Simulation summary

compound, space group, system, method, displacement of Er from the lattice site [Å]
monoclinic hafnium oxide, "P2₁/c, no. 14", "substitutional Er on the Hf site, charge -1", DFT-r2SCAN, 0.03